First-principles data

1. gaseous BeI2, name: beryllium diiodide: ωB97M-V//ωB97X-D3(BJ) proportion of I 5p character in the vertically ionised molecular orbital 100 %, root-mean-square radius of the orbital emptied on vertical ionisation 2.5 Å
2. gaseous PtI, name: platinum monoiodide: ωB97M-V//ωB97X-D3(BJ) proportion of I 5p character in the vertically ionised molecular orbital 79 %, proportion of Pt 5d character in the vertically ionised molecular orbital 20 %, root-mean-square radius of the orbital emptied on vertical ionisation 1.8 Å
3. gaseous AuI, name: gold monoiodide: ωB97M-V//ωB97X-D3(BJ) proportion of I 5p character in the vertically ionised molecular orbital 92 %, proportion of Au 5d character in the vertically ionised molecular orbital 7 %, root-mean-square radius of the orbital emptied on vertical ionisation 1.6 Å